Computed values

We ran r2SCAN+rVV10 on the reaction O-H* + O-Sn(iPr)(NMe2)2* → (O)2Sn(iPr)(NMe2)* + HNMe2 (later ligand exchange; following O-H* + Sn(iPr)(NMe2)3 → O-Sn(iPr)(NMe2)2* + HNMe2; the grafted Sn is bonded to one O of the surface) on amorphous SiO2 with 4.1 OH per nm² (1.45 nm² cell) (remark: may be largely strain; one patch of a glass that a learned potential made) and found that its ZPE correction to the reaction energy, to the separated products is -0.02 eV. When a defect pair of C substituting for O and an O monovacancy (C_O–V_O) in monoclinic gallia (at O sites with 4 Ga neighbors (average 2.01 Å) and 3 Ga neighbors (average 1.87 Å), spin moment 0 μB in the +2 charge state and 1 μB in the +1 charge state, with the +1 charge state in a metastable structure) is calculated with HISS (remark: one charge is never the lowest (negative U); one vibration describes it poorly; the host also self-traps holes; such barriers missed their lab check, and real ones can be far lower), the classical hole-capture energy barrier from the crossing of the configuration-coordinate curves, initial charge +1 is 0.95 eV. We ran r2SCAN+rVV10 on the reaction Ga-O + NH3 → Ga-NH2 + H-O of one molecule with one Ga-O bond in vitreous InGaZnO4 (for a representative 1.84 Å bond between the Ga under attack (bound to 4 O) and the leaving-group O (bound to 2 Ga and 1 Zn, at 118° and 122° to the bond)) (remark: this method missed its lab check on reaction energies; a learned potential made the glass; other bonds change too; the search is unsure in glasses with a metal; the attacked bond doesn't fully break) and found that its Gibbs free energy of reaction at 25 °C with each gas at 1 bar is 2.57 eV, its Gibbs free energy of reaction at 400 °C with each gas at 1 bar is 3.21 eV and its Gibbs free energy of reaction at 900 °C with each gas at 1 bar is 4.02 eV. When a defect pair of Nb substituting for Hf and an O monovacancy (Nb_Hf–V_O) in monoclinic hafnium dioxide in #14 (lowest-energy configuration for each charge state) is calculated with DD-r2SCAN (remark: not checked against measurements), the relaxation volume in charge state 0 is -2.5 Å³. We ran r²SCAN on He at a vacancy trap on the C sublattice of cubic tantalum(IV) carbide in #225 (helium with 3 Ta and 3 C in its coordination shell) (remark: rough, from a coarse k-mesh) and found that its trace of the relaxation volume tensor is 3.3 Å³. When an O atom (bonded to 3 In and 1 Zn; 3.39 Å from the defect) at an O vacancy (charge 0; the missing O was bonded to 3 In; nearest metals In at 1.6 Å, In at 1.7 Å, In at 2.0 Å and In at 3.8 Å) in amorphous In-Zn oxide (In:Zn = 5:1) is calculated with LAK on r2SCAN geometries (remark: such values missed their lab check; a learned potential made the glass; the sign means little, as η is near 1), the ¹⁷O QCC (C_Q) is 2.50 MHz. We ran HSE06 ΔSCF on r2SCAN+rVV10 geometries on a surface Ga atom (bonded to 3 N, and to O of the adsorbate; level with the adsorbate-free surface's top heavy atom) beside intact adsorbed CoCp(CO)2 on bare, unpassivated (10-10) GaN (1.01 nm⁻² coverage) (remark: its lab check passed, but had no case like this) and found that its ΔEB(Ga 2p3/2) relative to the substrate line is 0.56 eV. When Os on Al's site in wurtzite AlN in P63mc (charge +3, spin 1, about C3v symmetry, nucleus: N with 4 Al at 1.86 to 1.91 Å, 3.7 Å from the atom with the most spin, mean of 6 alike) is calculated with HSE06, the a_iso(¹⁴N) is 0.65 MHz, the nitrogen-14 anisotropic hyperfine parameter (A∥ − a)/2 is 0.25 MHz, the ¹⁴N nuclear quadrupole coupling constant is 0.12 MHz, the quadrupole asymmetry parameter is 0.38, the net spin within the atom's Voronoi cell is 0.008 electrons and the s contribution to the site's PAW-sphere spin magnetisation is 0.001 electrons. We ran RPBE-D3(0) on r2SCAN+rVV10 geometries on one Ne atom on free-standing graphene with a divacancy whose 4 rim atoms each carry one H (remark: r2SCAN+rVV10 missed its lab check on the few such cases measured) and found that its Ead at the equilibrium physisorption distance (negative means bound) is -0.046 eV. We ran G0W0@ωB97X-D3(BJ)//ωB97X-D3(BJ) on gaseous BOCl (name: chlorooxoboron) (remark: not checked against measurements) and found that its electron binding energy of occupied level 5, numbered downward from the highest with degenerate levels taken together is 27.7 eV and its electron binding energy of occupied level 6, numbered downward from the highest with degenerate levels taken together is 31.1 eV. We ran r²SCAN on a Zn atom (neighbours O at 1.92, 1.95, 1.95 and 1.96 Å; nearest metal Zn at 2.78 Å) in amorphous gallium zinc oxide with an atomic Ga:Zn ratio of 2:1 (undefected host, quenched structure no. 7) (remark: not checked against measurements; a learned potential made the glass) and found that its Zn 1s binding energy shift in the initial-state approximation, relative to the Zn mean in the pristine film is 0.10 eV. When K substituting for Ta in amorphous Ta50Si20N30 (mean across local environments, one per site) is calculated with r²SCAN (remark: not checked against measurements; a learned potential made the glass), the site-substitution energy against elemental bulk K and Ta is 3.78 eV. We ran transition-state theory on rev-vdW-DF2//r2SCAN+rVV10 on the etch step (*Si)2(*SiH)Si(NH2) + HCl(g) → (*Si)2SiCl(NH2) + *SiH2 (HCl breaking the Si-Si dimer bond) on silicon (100) surface in the 2×1 reconstruction with one hydrogen atom at each end of every dimer (periodic slab with a lateral area of 1.18 nm²) (remark: r2SCAN+rVV10 missed its lab check on barriers; a higher saddle may lie on the way; a proton is already shared or passed in the adsorbed state) and found that its log10 of the rate constant in s⁻¹ for reaction from the adsorbed state at 25 °C is -6.5, its log10 of the rate constant in s⁻¹ for reaction from the adsorbed state at 250 °C is 2.1 and its log10 of the rate constant in s⁻¹ for reaction from the adsorbed state at 600 °C is 6.8. When a defect pair of Ca substituting for Al and Ga substituting for Al (Ca_Al–Ga_Al) in α-aluminium oxide in #167 (net charge -1 e) is calculated with r²SCAN, the Q_O (Bader, single atom at r = 1.4 Å from the defect centre) is -1.55 e, the Q_O (Bader, single atom at r = 1.5 Å from the defect centre) is -1.53 e, the Q_O (Bader, single atom at r = 2.3 Å from the defect centre) is -1.62 e, the Q_O (Bader, single atom at r = 2.5 Å from the defect centre) is -1.65 e, the Q_O (Bader, single atom at r = 2.6 Å from the defect centre) is -1.58 e and the Q_O (Bader, single atom at r = 2.7 Å from the defect centre) is -1.63 e. When the removal of one surface atom as W(g) on clean (100) surface of tungsten (lateral cell area of 0.80 nm²) is calculated with r2SCAN+rVV10 (remark: not checked against measurements; an upper bound; r2SCAN+rVV10's magnetism here may be an artefact), the lowest removal energy found among the sites, with any ligands supplied by the surface is 8.80 eV. We ran r2SCAN+rVV10 with HSE06 band edges on vanadium (V, which isn't a vacancy) on Mg's site in MgZnSe2 in P-4m2 (an ordered alloy, in the growth that favours it most, with chemical potentials relative to the elements of -1.16 eV for V and -1.95 eV for Mg) (remark: not checked against measurements) and found that its formation energy at the VBM for charge state +2 is -0.69 eV, its formation energy at the VBM for charge state +1 is -0.62 eV, its formation energy at the VBM for charge state 0 is 1.17 eV, its formation energy at the VBM for charge state -1 is 4.52 eV and its defect formation energy E^f for a mid-gap Fermi level is 0.85 eV. We ran DD-RSH-CAM on Li on B's site in cubic BAs in F-43m and found that its Li–B nearest-neighbour bond length for charge +1 is 2.18 Å, its lithium displacement from the lattice site in the +1 charge state is 1.82 Å, its Li–B nearest-neighbour bond length for charge 0 is 2.19 Å, its lithium displacement from the lattice site in the 0 charge state is 1.78 Å, its Li–As nearest-neighbour bond length for charge -1 is 2.16 Å and its lithium displacement from the lattice site in the -1 charge state is 0.04 Å. When an ordered monolayer of the alkene C8H8 (Ge-H* + R-CH=CH2 → Ge-CH2CH2R*, R = phenyl) on Ge(111) with every atop Ge site capped by one H atom (packing density 4.81 molecules/nm², 2 per supercell) is calculated with rev-vdW-DF2, the mean count of surface attachment bonds is 1 per molecule and the average length of the bonds between the molecule's carbon and surface germanium is 2.00 Å. When La on Hf's site next to Ti on Hf's site in HfZrO4 in Pc (an ordered alloy, in its lowest form at each charge) is calculated with HSE06 (remark: not checked against measurements), the shift of the defect formation energy on -1.5% hydrostatic volume change, q = -1, Fermi level pinned at the valence band maximum is 227 meV, the shift of the defect formation energy on +1.5% hydrostatic volume change, q = -1, Fermi level pinned at the valence band maximum is -233 meV, the formation energy at -2% (001) biaxial strain relative to the unstrained crystal, charge state -1, Fermi level at the valence band maximum is 342 meV, the formation energy at +2% (001) biaxial strain relative to the unstrained crystal, charge state -1, Fermi level at the valence band maximum is -438 meV, the strain-induced shift in formation energy for charge state q = -1 with EF at the valence band maximum, uniaxial stress along [100], ε = -1% is 55 meV and the strain-induced shift in formation energy for charge state q = -1 with EF at the valence band maximum, uniaxial stress along [100], ε = +1% is -68 meV. When the reaction H(g) + F* → HF(g) (abstraction by a radical) at a surface Si atom on otherwise hydrogen-covered 4H-SiC(11-20) (neighbouring C capped by H, 1.07 nm² simulation cell) is calculated with r2SCAN+rVV10 (remark: not checked against measurements), the E_ads before reaction (negative = bound) is -0.07 eV, the energy change on going from the separated reactants to the separated products is 0.75 eV, the E_rxn with the gaseous product still adsorbed, relative to the separated reactants is 0.39 eV and the energy of desorption of the gaseous product is 0.35 eV. We ran r2SCAN on r2SCAN+rVV10 geometries on 2H-phase MoSe2 (P63/mmc) with 4.17% Mn-for-Mo substitution (dopant concentration 6.7×10²⁰ cm⁻³) (bulk layered, fixed cell of the undoped crystal (r2SCAN+rVV10), periodic neutral dopants, C2v site, SOC excluded) (remark: not checked against measurements; another form is close in energy, and other methods may prefer it; the valence band edge is ill-defined) and found that its computed E − E_VBM of the second-lowest majority-spin impurity band in the gap, band average is 0.77 eV, its computed lower band edge of the next-to-lowest majority-spin impurity band in the gap, above EV is 0.50 eV, its computed upper edge of the second-lowest majority-spin in-gap impurity band relative to the VBM is 1.06 eV, its filling of the second-lowest majority-spin dopant-induced band in the gap is 0.0 %, its share on Mn of the second-lowest majority-spin impurity band in the gap is 26 % and its 2nd-lowest majority-spin in-gap IB weight on Mn's neighbors is 26 %. We ran PBEsol on HSE06 geometries on Ru substituting for Zr (Ru_Zr) in baddeleyite (zirconium oxide) (charge +2, spin 1, about C1 symmetry, nucleus: O with 1 Ru at 1.90 Å and 2 Zr at 2.21 to 2.22 Å, 1.9 Å from the atom with the most spin) (remark: the ground state is unsure) and found that its Fermi contact hyperfine coupling a_iso of ¹⁷O is -3.63 MHz, its A_dip(¹⁷O) (A∥ = A_iso + 2A_dip) is -12.3 MHz, its ¹⁷O NQCC is -5.77 MHz and its net spin within the atom's Voronoi cell is 0.231 electrons. We ran PBEsol on r2SCAN+rVV10 geometries on a shorted metal-ferroelectric-metal structure of Pca2_1 Hf0.5Zr0.5O2(001) with W(110) as top and bottom electrodes (8 cation planes thick, ordered alloy, bcc W strained to fit the film, single domain, polarization counted from cubic fluorite, with Ga in place of all the outermost cations and 1/2 O removed for each outermost cation at its top interface, polarized away from the top interface) (remark: not checked against measurements; an interface reacted) and found that its electron barrier shift ΔΦe at the upper interface (nonstoichiometric minus stoichiometric) is 1.26 eV. When the aqueous equilibrium [Sr(H2O)9]²⁺ + C10H12N2O8⁴⁻ ⇌ [Sr(C10H12N2O8)(H2O)3]²⁻ + 6 H2O (ligand, in any protonation state: ethylenediaminetetraacetate) is calculated with r2SCAN-D4/SMD//B3LYP-D4 with no outer waters (remark: the same calculation in ωB97M-V/SMD missed its lab check; the method's mean absolute error on like measurements is 10.1 log units), the common logarithm of the equilibrium binding constant at 25 °C is 24.2.